## zinc sulfide (P3m1), Ir incorporated on the Zn sublattice (IrZn) (site 5 of 8), 1 in 24
hybrid DFT (HSE06) results
remark: doubtful: two programs disagree under PBEsol
largest atomic spin magnetic moment: 1.668 μB

## F$_6$RhSr (R$\bar{3}$m)
hybrid DFT (HSE06) results
largest atomic spin magnetic moment: 0.747 μB

## SrRh2O6 (P-31m), (11-20) surface, 7.8 Å film
hybrid DFT (HSE06) results
remark: doubtful: the cells may be in different spin or electronic states, so their differences needn't come from the stated change
largest atomic spin magnetic moment: 0.533 μB

## (110)-oriented Ba$_2$CaFeO$_6$ surface (Fm$\bar{3}$m), 11.5 Å film
HSE12s results
largest atomic spin magnetic moment: 3.096 μB

## Cs2MoOCl5 (I4mm), (100) surface, 7.2 Å film
DFT (r2SCAN) results
largest atomic spin magnetic moment: 0.480 μB

## (11$\bar{2}$0)-oriented NiRhSb$_2$Ti$_2$ surface (R3m), 4.2 Å film
PBEsol+SOC results
largest atomic spin magnetic moment: 0.440 μB
largest single-atom μ$_{orb}$ (magnitude): 0.005 μB

## CrSeI (P21/m)
SCAN+rVV10 results
largest atomic spin magnetic moment: 3.155 μB

## y-yttrium disilicate, W incorporated on the Y sublattice (WY), 1 in 8
hybrid DFT (HSE06) results
remark: doubtful: two programs disagree under PBEsol
largest atomic spin magnetic moment: 1.762 μB

## (010)-oriented Fe$_2$Nb$_2$O$_7$ surface (C2/m), 4.0 Å film
DFT (r2SCAN) results
largest atomic spin magnetic moment: 3.475 μB

## TiMnPtAl (F-43m), (110) surface, 4.2 Å film
DFT (r2SCAN) results
remark: doubtful
largest atomic spin magnetic moment: 3.745 μB

## (001)-oriented NbO$_4$V surface (I4$_1$/a), 10.1 Å film
DFT (r2SCAN) results
largest atomic spin magnetic moment: 1.618 μB

## Cs3MnCl5 (I4/mcm)
r²SCAN+rVV10 results
largest atomic spin magnetic moment: 4.384 μB

## CrF5 (C2/c)
rVV10 results
largest atomic spin magnetic moment: 0.827 μB

## (110)-oriented Cl$_4$F$_2$Rb$_2$V surface (C2/m), 22.4 Å film
DFT (r2SCAN) results
largest atomic spin magnetic moment: 0.800 μB

## (110)-oriented CuGd$_3$O$_6$ surface (P$\bar{1}$), 5.9 Å film
HISS results
largest atomic spin magnetic moment: 6.911 μB

## (10$\bar{1}$1)-oriented As$_2$CoO$_6$ surface (P$\bar{3}$1m), 12.1 Å film
hybrid DFT (HSE06) results
remark: not the ground state
largest atomic spin magnetic moment: 2.742 μB